a mean-field microkinetic model on optB88-vdW//rev-vdW-DF2 (worse than guessing on published processes) predicts that thermal Ir ALD on Ir(211) with CpIr(butadiene) as the precursor and H2O as the co-reactant (doses: 10 Pa for 2 s then 100 Pa for 10 s, with 5 s purges) (remark: this model missed its lab check; every site acts as a step edge in the model; the precursor already loosens a ligand as it lands; the model has no sink for the precursor's carbon, so any that stays limits growth; no growth of Ir, with solid C favoured; that may be false, as this functional puts deposition too far uphill) has a net number of Ir atoms deposited per unit area per cycle at 200 °C of 0.00 atoms/nm².
a mean-field microkinetic model on optB88-vdW//rev-vdW-DF2 (worse than guessing on published processes) predicts that three-step thermal ALD of IrSi (IrH(PF3)4/SiH4/H2) on the Si termination of IrSi(011) (axis convention b < a < c) (doses: 10 Pa for 2 s then 100 Pa for 10 s then 100 Pa for 10 s, with 5 s purges) (remark: this model missed its lab check; growth from the precursor alone may be false; some by-products' volatility is assumed; saturation is unsure, as dense layers rebuild the surface; no growth of IrSi, with solid SiP favoured; that may be false, as this functional puts deposition too far uphill; not yet steady) has a net number of Ir atoms deposited per unit area per cycle at 300 °C of 0.023 atoms/nm² and a net number of Si atoms deposited per unit area per cycle at 300 °C of 0.038 atoms/nm².